amorphous SiO2 with 4.1 OH per nm², reaction [C2H3O2]* + WF6 → F* + [C2H3O2]WF5 at a full inhibitor layer of acetic acid (bound by AcOH + OH* → C2H3O2* + H2O; 3.4 per nm²), 1.45 nm² cell, gas at 10 Pa
functional: transition-state theory on ωB97M-V//r2SCAN+rVV10
remark: not checked against measurements; an unconfirmed saddle; one patch of a glass that a learned potential made; the slab has a lower form; with estimated vibrations
log10 of net reaction events per site per second at 250 °C, disregarding competing reactions: -9.9
log10 of net reaction events per site per second at 400 °C, disregarding competing reactions: -7.9
log10 of net reaction events per site per second at 550 °C, disregarding competing reactions: -6.6

bare C54-phase TiSi2(001), reaction MoCl5 → MoCl4* + Cl* at a full inhibitor layer of acetic acid (bound by AcOH → C2H3O2* + H*; 3.2 per nm²), less one molecule per cell,, 1.57 nm² supercell, gas pressure 10 Pa
functional: transition-state theory on r2SCAN+rVV10
remark: not checked against measurements; the slab has a lower form; with estimated vibrations
log10 of net reaction events per site per second at 250 °C, disregarding competing reactions: 4.1
log10 of net reaction events per site per second at 400 °C, disregarding competing reactions: 4.1
log10 of net reaction events per site per second at 550 °C, disregarding competing reactions: 4.0

amorphous Si3N4 with 4.3 NH2 and 4.3 NH per nm², reaction [C11H19O2]* + HfCp(NMe2)3 → NMe2* + [C11H19O2]Hf(C5H5)(NMe2)2 (HfCp(NMe2)3 = (cyclopentadienyl)tris(dimethylamido)hafnium) at a full inhibitor layer of 2,2,6,6-tetramethyl-3,5-heptanedione (enol) (bound by Hthd + NH2* → C11H19O2* + NH3; 1.7 per nm²), 1.16 nm² cell, gas at 10 Pa
functional: transition-state theory on HSE06-D3(BJ)//r2SCAN+rVV10
remark: not checked against measurements; from a constrained structure, not a true saddle; its edge-sharing tetrahedra may be unusually reactive; one patch of a glass that a learned potential made; the final products' energy is unknown; the slab has a lower form; with estimated vibrations
log10 of net reaction events per site per second at 150 °C, disregarding competing reactions: -89.7
log10 of net reaction events per site per second at 250 °C, disregarding competing reactions: -73.4
log10 of net reaction events per site per second at 350 °C, disregarding competing reactions: -62.3

amorphous HfO2 with 6.7 OH/nm², reaction O-H* + ZrCl4 → O-ZrCl3* + HCl, 1.19 nm² supercell, gas pressure 10 Pa
functional: transition-state theory on ωB97M-V//r2SCAN+rVV10
remark: r2SCAN+rVV10 missed its lab check on sticking probabilities; includes a surface proton's move; one patch of a glass that a learned potential made; with estimated vibrations
log10 of net reaction events per site per second at 150 °C, disregarding competing reactions: 0.2
log10 of net reaction events per site per second at 250 °C, disregarding competing reactions: 2.6
log10 of net reaction events per site per second at 350 °C, disregarding competing reactions: 3.9
log10 of net reaction events per site per second at 450 °C, disregarding competing reactions: 4.1